First-principles data

Calculations on V4Mo3Sn (P4/mmm) with DFT-r2SCAN (remark: metallic, and in good metals electrons carry most of the heat) yield a Pugh's ratio B/G of 2.53, a longitudinal speed of sound of 6.19 km s⁻¹, a shear sound velocity of 3.15 km s⁻¹, a Debye sound velocity vD of 3.53 km s⁻¹, a ΘD of 426 K and a κ_min of 1.1 W/(m·K). With DFT-r2SCAN, we obtain for Y₈NiZn₂ (C2/m) (remark: metallic, and in good metals electrons carry most of the heat) a Pugh's ratio B/G of 2.45, a longitudinal speed of sound of 3.94 km s⁻¹, a shear sound velocity of 2.03 km s⁻¹, a Debye sound velocity vD of 2.27 km s⁻¹, a ΘD of 226 K and a κ_min of 0.50 W/(m·K). Calculations on MnFe(BO₃)₂ (P1̄) with r2SCAN+U yield a Pugh's ratio B/G of 1.91, a longitudinal speed of sound of 8.46 km s⁻¹, a shear sound velocity of 4.69 km s⁻¹, a Debye sound velocity vD of 5.23 km s⁻¹, a ΘD of 747 K and a κ_min of 2.3 W/(m·K). With DFT-r2SCAN, we obtain for Sc4Ru2PdSn (R-3m) (remark: metallic, and in good metals electrons carry most of the heat) a Pugh's ratio B/G of 3.10, a longitudinal speed of sound of 5.09 km s⁻¹, a shear sound velocity of 2.42 km s⁻¹, a Debye sound velocity vD of 2.72 km s⁻¹, a ΘD of 309 K and a κ_min of 0.80 W/(m·K). With DFT-r2SCAN, we obtain for LiSr₄B₃N₆ (Im3̄m) a Pugh's ratio B/G of 1.86, a longitudinal speed of sound of 5.98 km s⁻¹, a shear sound velocity of 3.35 km s⁻¹, a Debye sound velocity vD of 3.73 km s⁻¹, a ΘD of 453 K and a κ_min of 1.2 W/(m·K). Calculations on Ba₂ErCu₃O₇ (Pmmm) with DFT-r2SCAN (remark: metallic, and in good metals electrons carry most of the heat) yield a Pugh's ratio B/G of 1.93, a longitudinal speed of sound of 5.45 km s⁻¹, a shear sound velocity of 3.02 km s⁻¹, a Debye sound velocity vD of 3.36 km s⁻¹, a ΘD of 424 K and a κ_min of 1.1 W/(m·K). Calculations on Ta6WRh (Pm-3) with DFT-r2SCAN (remark: metallic, and in good metals electrons carry most of the heat) yield a Pugh's ratio B/G of 2.50, a longitudinal speed of sound of 4.66 km s⁻¹, a shear sound velocity of 2.38 km s⁻¹, a Debye sound velocity vD of 2.67 km s⁻¹, a ΘD of 307 K and a κ_min of 0.78 W/(m·K). Calculations on Ta₅Si₃B (P6₃/mcm) with DFT-r2SCAN (remark: metallic, and in good metals electrons carry most of the heat) yield a Pugh's ratio B/G of 1.61, a longitudinal speed of sound of 5.82 km s⁻¹, a shear sound velocity of 3.39 km s⁻¹, a Debye sound velocity vD of 3.76 km s⁻¹, a ΘD of 459 K and a κ_min of 1.2 W/(m·K). Calculations on KCd4As3 (R-3m) with r2SCAN+rVV10 yield a Pugh's ratio B/G of 1.86, a longitudinal speed of sound of 3.52 km s⁻¹, a shear sound velocity of 1.97 km s⁻¹, a Debye sound velocity vD of 2.19 km s⁻¹, a ΘD of 221 K and a κ_min of 0.47 W/(m·K). Calculations on Ca2NbIr3 (P63/mmc) with DFT-r2SCAN (remark: metallic, and in good metals electrons carry most of the heat) yield a Pugh's ratio B/G of 2.71, a longitudinal speed of sound of 4.60 km s⁻¹, a shear sound velocity of 2.29 km s⁻¹, a Debye sound velocity vD of 2.57 km s⁻¹, a ΘD of 288 K and a κ_min of 0.73 W/(m·K). Calculations on Cr2NiRh (P4/mmm) with DFT-r2SCAN (remark: metallic, and in good metals electrons carry most of the heat) yield a Pugh's ratio B/G of 1.60, a longitudinal speed of sound of 5.96 km s⁻¹, a shear sound velocity of 3.48 km s⁻¹, a Debye sound velocity vD of 3.86 km s⁻¹, a ΘD of 494 K and a κ_min of 1.3 W/(m·K). Calculations on MgRh3B2 (P6/mmm) with DFT-r2SCAN (remark: metallic, and in good metals electrons carry most of the heat) yield a Pugh's ratio B/G of 2.09, a longitudinal speed of sound of 6.74 km s⁻¹, a shear sound velocity of 3.64 km s⁻¹, a Debye sound velocity vD of 4.07 km s⁻¹, a ΘD of 522 K and a κ_min of 1.4 W/(m·K).